Computed values

Mo self-adatom on Mo(110) with 25 at.% Ni in the outermost layer / r²SCAN+rVV10 (remark: the added element's arrangement is assumed) / shortest distance to an Mo atom at the transition state of the lowest-barrier hop 2.22 Å / transition-state height above the clean surface's topmost atom, for the lowest-barrier hop 1.78 Å / QTAIM (Bader) charge at the saddle point of the lowest-barrier hop -0.03 e / adatom local spin magnetic moment, magnitude, by Hirshfeld analysis at the saddle of the minimum-barrier hop 0.00 Bohr magnetons